DFT results

Calculations on BaYF5 in P4/mmm with PBEsol yield a lowest optical-branch frequency at the BZ center (negative for an imaginary mode) of 89.30 1/cm, an average high-frequency dielectric constant of 2.735, a mean long-wavelength refractive index of 1.654 and a birefringence Δn (ne − no) of -0.025.